Simulation summary

ZnV2O6 in C2, neutral O vacancy (site 3 of 3), 36-atom cell, from the pure elements / DFT (r2SCAN) (remark: doubtful: it includes the strain energy of another functional's geometry) / defect formation energy 3.77 eV
monoclinic Ag₂CO₃, Agᵢ (q = 0), relative to the pure elements, supercell of 36 atoms / DFT-PBEsol / defect formation energy 2.39 eV
indium gallium selenide InGaSe₂ in R3m, V_Ga (q = 0), relative to the pure elements, supercell of 28 atoms / PBE+D4 (remark: doubtful: it includes the strain energy of another functional's geometry) / defect formation energy 1.99 eV
strontium cobalt oxide Sr₂Co₂O₅ in P4/mmm, V_O (q = 0) (next to 2 Co), relative to the pure elements, supercell of 36 atoms / SCAN (remark: doubtful: it includes the strain energy of another functional's geometry) / defect formation energy 2.77 eV
hexagonal Na3Bi in P63/mmc, neutral Bi vacancy, 24-atom cell, Bi-rich / DFT-PBEsol / defect formation energy 1.46 eV
Ga₃Al₃P₅As in P3m1, V_P (q = 0) (site 5 of 5), relative to the pure elements, supercell of 36 atoms / DFT-PBEsol (remark: doubtful) / defect formation energy 3.44 eV
GaAlNP in P3m1, Nᵢ (q = 0), relative to the pure elements, supercell of 36 atoms / DFT-PBEsol / defect formation energy 0.38 eV
titanium silicide TiSi in Cmmm, Hᵢ (q = 0), 32-site supercell, μ_Ti at the Ti-rich limit / MACE-MPA-0 (machine-learned potential) / defect formation energy 0.37 eV
magnesium zinc oxide MgZn₄O₅ in Cm, Hᵢ (q = 0), relative to the pure elements, supercell of 30 atoms / DFT-PBEsol / defect formation energy 1.19 eV
M'-type YTaO₄, V_Y (q = 0), relative to the pure elements, supercell of 24 atoms / optB88-vdW (remark: doubtful: it includes the strain energy of another functional's geometry) / defect formation energy 15.28 eV
In2Ga3AlP6 in P1, neutral In vacancy (site 1 of 2), 24-atom cell, from the pure elements / PBE+D3 (remark: doubtful: it includes the strain energy of another functional's geometry) / defect formation energy 3.99 eV
Zn₆S₂Se₃Te in P3m1, Se_S (q = 0) (site 2 of 2), relative to the pure elements, supercell of 36 atoms / DFT (r2SCAN) / defect formation energy 0.15 eV
B1 TiC, Cᵢ (q = 0), 32-site supercell, μ_Ti at the Ti-rich limit / DFT (LDA) (remark: doubtful: it includes the strain energy of another functional's geometry) / defect formation energy 4.59 eV
CoNi3Si8 in Pm-3m, neutral Ni interstitial, 24-atom cell, from the pure elements / PET-OMat-S (machine-learned potential) / defect formation energy 0.43 eV
LiH₂N in C2, V_H (q = 0) (site 1 of 2), relative to the pure elements, supercell of 32 atoms / PET-OMat-S+D3(BJ) (machine-learned potential) / defect formation energy 2.56 eV
zinc-blende ZnS in F4̄3m, V_Zn (q = 0), 32-site supercell, μ_S at the S-rich limit / DFT-PBEsol / defect formation energy 2.46 eV